HSE06 + SOC predicts that hole transport in CaSr4F10 (I4/m) has a Seebeck coefficient (1e+18 cm⁻³ doping, 600 K) of 883 μV K⁻¹, a Seebeck coefficient (1e+19 cm⁻³ doping, 600 K) of 685 μV K⁻¹, a Seebeck coefficient (1e+20 cm⁻³ doping, 600 K) of 487 μV K⁻¹ and a Seebeck coefficient (1e+21 cm⁻³ doping, 600 K) of 293 μV K⁻¹. r²SCAN+U gives UTl2KI6 (R3) a K root mean square displacement (1D RMSD) at 0 K of 0.074 angstrom, a Tl root mean square displacement (1D RMSD) at 0 K of 0.054 angstrom, a U root mean square displacement (1D RMSD) at 0 K of 0.041 angstrom and an I root mean square displacement (1D RMSD) at 0 K of 0.059 angstrom. r2SCAN meta-GGA gives V3KO8 (P21/m) a F_vib including zero-point energy at 50 K of 74 meV/atom, a F_vib including zero-point energy at 100 K of 72 meV/atom, a F_vib including zero-point energy at 200 K of 62 meV/atom, a F_vib including zero-point energy at 298 K of 45 meV/atom, a F_vib including zero-point energy at 600 K of -42 meV/atom and a F_vib including zero-point energy at 1000 K of -210 meV/atom. r2SCAN meta-GGA predicts that CdMg2Te3 (Cc) has a NLO coefficient d_powder of 18.1 pm/V, a maximum SHG coefficient d for parallel pump and harmonic polarizations of 25.6 pm/V and a Miller's delta of 0.181 pm/V. r²SCAN + SOC gives holes in SrGaPO (P63mc) a Seebeck coefficient (1e+18 cm⁻³ doping, 900 K) of 678 μV K⁻¹, a Seebeck coefficient (1e+19 cm⁻³ doping, 900 K) of 480 μV K⁻¹, a Seebeck coefficient (1e+20 cm⁻³ doping, 900 K) of 285 μV K⁻¹ and a Seebeck coefficient (1e+21 cm⁻³ doping, 900 K) of 108 μV K⁻¹. r²SCAN+rVV10 gives AgYTe2 (P-421m) a c_V(298 K) of 0.216 J g⁻¹ K⁻¹. r2SCAN meta-GGA gives MoHoO4F (P21/c) (T = 600 K) a median mean free path of heat-carrying phonons of 9.5 nm, a thermal-conductivity-weighted median phonon group velocity of 2.4 km s⁻¹ and a median heat-carrier lifetime of 3.8 ps. HSE06 hybrid DFT gives NiC4O4·4H2O (C2/c) an optical dielectric constant of 2.64, a n of 1.62, a birefringence magnitude of 0.269, a reflectivity below the band gap of 0.057 and an electronic contribution to the polarizability of 15.8 Å³ per formula unit. r2SCAN meta-GGA gives AlScZn3O6 (R3m) an optical dielectric constant of 3.82, an ionic contribution to the dielectric constant of 7.44, a n of 1.95, a birefringence magnitude of 0.038, a reflectivity below the band gap of 0.104 and an electronic contribution to the polarizability of 14.2 Å³ per formula unit. r2SCAN meta-GGA gives LaTaN3 (Cm) a max. EO coefficient r_ij of 9.96 pm/V, a maximum n³r of 273 pm/V and a largest electro-optic n³r normalised to the permittivity along the field of 7.46 pm/V. r2SCAN meta-GGA predicts that MgCa2Se3 (Immm) has a Ca root mean square displacement (1D RMSD) at 298 K of 0.096 angstrom, a Mg root mean square displacement (1D RMSD) at 298 K of 0.138 angstrom and a Se root mean square displacement (1D RMSD) at 298 K of 0.094 angstrom. r2SCAN meta-GGA predicts that CaAl9ZrO18B (P63/m) has a P_sp of 0.0 μC/cm². r²SCAN + SOC predicts that n-type carriers in Hg2MgTe3 (Cmc21) (remark: The undoped crystal's own electrons and holes change the coefficient by 10 μV/K or more up to 10¹⁸ per cm³ at 900 K, and the second set's often at heavier doping and lower temperature too. Those values hang on the gap, and on giving electrons and holes the same relaxation time. r2SCAN usually makes a gap too narrow. HSE06 gives these bands a gap of 0.83 eV) has a Seebeck coefficient (1e+18 cm⁻³ doping, 900 K) of -276 μV K⁻¹ and a Seebeck coefficient (1e+19 cm⁻³ doping, 900 K) of -154 μV K⁻¹. r2SCAN meta-GGA gives SnDy2S5 (Pbam) a nearest-neighbour Sn–S distance of 2.55 angstrom and a nearest-neighbour Dy–S distance of 2.74 angstrom. r2SCAN meta-GGA gives SnZn2GeP4 (I-4) (remark: signs depend on the cell's orientation) a piezoelectric strain constant d14 of 0.4 pC/N, a piezoelectric strain constant d15 of -0.2 pC/N, a piezoelectric strain constant d31 of -0.3 pC/N and a piezoelectric strain constant d36 of 0.8 pC/N. r²SCAN + SOC gives n-type carriers in Be2GeSiN4 (I-4) a max. power factor/τ (T = 300 K) of 6.7 ×10¹⁰ W/(m K² s), a max. power factor/τ (T = 600 K) of 22 ×10¹⁰ W/(m K² s) and a max. power factor/τ (T = 900 K) of 41 ×10¹⁰ W/(m K² s). r2SCAN meta-GGA predicts that Y6BaSi3B6O24F2 (P3m1) has a NLO coefficient d_powder of 2.02 pm/V, a maximum SHG coefficient d for parallel pump and harmonic polarizations of 3.58 pm/V and a Miller's delta of 0.192 pm/V. HSE06 + SOC gives n-type carriers in AgC6F5 (Cmcm) a Seebeck coefficient (1e+18 cm⁻³ doping, 300 K) of -700 μV K⁻¹, a Seebeck coefficient (1e+19 cm⁻³ doping, 300 K) of -502 μV K⁻¹, a Seebeck coefficient (1e+20 cm⁻³ doping, 300 K) of -305 μV K⁻¹ and a Seebeck coefficient (1e+21 cm⁻³ doping, 300 K) of -115 μV K⁻¹. r2SCAN meta-GGA predicts that NbNaS6 (Cc) (remark: signs depend on the cell's orientation) has a piezoelectric tensor component e31 of 0.22 C m⁻², a piezoelectric tensor component e32 of -0.01 C m⁻², a piezoelectric tensor component e33 of 0.01 C m⁻² and a piezoelectric tensor component e35 of -0.02 C m⁻². r2SCAN meta-GGA predicts that cubic perovskite BaLiF3 has an α_e of 4.30, a polaronic binding energy of a conduction electron of 217 meV, an electron-polaron mass m_pol of 1.7 m_0, a Fröhlich α (holes) of 11.3 and an average ħω_LO of 47 meV. r2SCAN meta-GGA predicts that BaYSi4N7 (P63mc) has an ordinary index of refraction n_o (E ⊥ c) of 2.210 and a refractive index for polarisation parallel to the c-axis of 2.209. r2SCAN meta-GGA gives Sr3PbF8 (I4/mmm) a c_V(298 K) of 0.441 J g⁻¹ K⁻¹. r2SCAN meta-GGA gives HfCaLi2F8 (I-4) an α_e of 27.0, a Fröhlich α (holes) of 15.6 and an average ħω_LO of 59 meV. r2SCAN meta-GGA gives Sc2S3 (P-1) a nearest-neighbour Sc–S distance of 2.54 angstrom.